DFT results

polar Pca2₁ phase of ZrO2 with 12.5 cat.% Sc and F on 6.25% of anion sites, stress-free, one quasi-random Zr28Sc4O60F4 cell by DFT-HSE06 (remark: not checked against measurements) → a lattice parameter 5.263 Å, unit-cell edge b 5.054 Å, lattice constant c 5.093 Å
random wurtzite Al0.833B0.167N alloy by DFT-r2SCAN → a0 3.020 Å, lattice constant c 4.857 Å, ⟨r_Al-N⟩, mean bond length 1.880 Å, ⟨r_B-N⟩, mean bond length 1.665 Å
polar orthorhombic Hf0.5Zr0.5O2 doped with 6.25% Y (cation-site basis) with both compensating (1.56%) and uncompensated (3.12%) vacancies on the O sites, stress-free, one quasi-random Hf15Zr15Y2O61 cell by DFT-r2SCAN (remark: not checked against measurements) → a lattice parameter 5.276 Å, unit-cell edge b 5.065 Å, lattice constant c 5.092 Å
α-GeTa3 by DFT-r2SCAN → unit-cell parameter a 10.353 Å, lattice parameter c 5.159 Å [experiment: a = 10.36, c = 5.16 Å (high-temperature, Fe3P type)]
Lu-substituted AlN in the zinc blende structure, with a Lu cation site fraction of 4.17%, stress-free, one quasi-random Al46Lu2N48 cell by DFT-r2SCAN (remark: not checked against measurements) → a lattice parameter 4.401 Å
w-Zn0.67Mg0.33O with 4.17% Y and 2.08% compensating vacancies on the cation sublattice, stress-free, one quasi-random Zn29Mg16Y2O48 cell by DFT (LDA) (remark: not checked against measurements) → a lattice parameter 3.249 Å, lattice constant c 5.042 Å
polar Pca2₁ Hf0.5Zr0.5O2 containing La on 6.25% of cation sites together with compensating O-site vacancies on 1.56% of O sites, (001) film at -1% biaxial strain, one quasi-random Hf15Zr15La2O63 cell by DFT (LDA) (remark: not checked against measurements) → a lattice parameter 5.173 Å, unit-cell edge b 4.972 Å, lattice constant c 5.096 Å
polar orthorhombic HfO2 doped with 6.25% Y (cation-site basis) with both compensating (1.56%) and uncompensated (1.56%) vacancies on the O sites, stress-free, one quasi-random Hf30Y2O62 cell by DFT-PBEsol (remark: not checked against measurements) → a lattice parameter 5.237 Å, unit-cell edge b 5.029 Å, lattice constant c 5.064 Å
wurtzite Al0.75Sc0.25N with substitutional Ca on 18.8% of cations, charge-compensated by N vacancies on 6.25% of the N sublattice, stress-free, one quasi-random Al27Sc12Ca9N45 cell by r2SCAN+rVV10 (remark: not checked against measurements) → a lattice parameter 3.491 Å, lattice constant c 4.567 Å
polar Pca2₁ HfO2 containing Cd on 9.38% of cation sites together with compensating O-site vacancies on 4.69% of O sites, stress-free, one quasi-random Hf29Cd3O61 cell by DFT (LDA) (remark: not checked against measurements) → a lattice parameter 5.160 Å, unit-cell edge b 4.999 Å, lattice constant c 5.033 Å
lanthanum- and germanium-doped Pca2_1 Hf0.5Zr0.5O2 with the two dopants on 12.5% and 6.25% of the cation sites respectively and 3.12% of the O sites vacant for charge compensation, stress-free, one quasi-random Hf13Zr13La4Ge2O62 cell by DFT (LDA) (remark: not checked against measurements) → a lattice parameter 5.212 Å, unit-cell edge b 5.088 Å, lattice constant c 5.101 Å
wurtzite Al0.67Sc0.33N in which Hf replaces 2.08% of the cations and C replaces 2.08% of the anions, stress-free, one quasi-random Al31Sc16HfCN47 cell by r2SCAN+rVV10 (remark: not checked against measurements) → a lattice parameter 3.284 Å, lattice constant c 4.969 Å
zinc blende ZnO with Mg on 16.7% of the cation sites, stress-free, one quasi-random Zn40Mg8O48 cell by DFT (LDA) (remark: not checked against measurements) → a lattice parameter 4.494 Å
zinc and silicon co-doped AlN, rocksalt phase, at 8.33% and 8.33% of the cation sites, respectively, stress-free, one quasi-random Al40Zn4Si4N48 cell by DFT-PBEsol (remark: not checked against measurements) → a lattice parameter 4.055 Å
cell of 16 MgO formula units in the NaCl structure with 4 Ca substituting for Mg, one quasi-random cell, stress-free, space group P1, pseudocubic axes a ≤ b ≤ c by r2SCAN+rVV10 (remark: not checked against measurements) → unit cell parameter a 4.347 Å, cell parameter along the b axis 4.348 Å, lattice parameter c 4.382 Å, unit-cell volume per formula unit (V/Z) 20.71 Å3, largest deviation of α, β or γ from 90° 0.3 °
polar orthorhombic (space group No. 29) HfO2 with Si on 3.12% of cation sites and uncompensated V_O on 3.12% of the O sublattice, stress-free, one quasi-random Hf31SiO62 cell by DFT-r2SCAN (remark: not checked against measurements) → a lattice parameter 5.245 Å, unit-cell edge b 5.009 Å, lattice constant c 5.021 Å